{"compound": "WCuAl", "space_group": "Imma", "method": "PBEsol", "formation energy [eV/atom]": -0.10}